First-principles data

PtSiSb (P21/c), at 600 K
functional: r²SCAN
κ_lat (a axis): 9.1 W/m-K
κL along b: 12 W/m-K
c-axis lattice thermal conductivity: 10 W/m-K

MgSnAsP (Cc), at a temperature of 300 K
functional: r2SCAN+rVV10
lattice contribution to the thermal conductivity: 13 W/m-K
lattice thermal conductivity κl in the absence of isotopic disorder: 13 W/m-K
lattice thermal conductivity including grain-boundary scattering (100 nm grains): 5.2 W/m-K
thermal diffusivity α (lattice only): 9.0 mm²/s
volumetric heat capacity at constant volume: 1.45 MJ/(m³ K)
mode-heat-capacity-weighted average anharmonic linewidth as a percentage of frequency: 0.87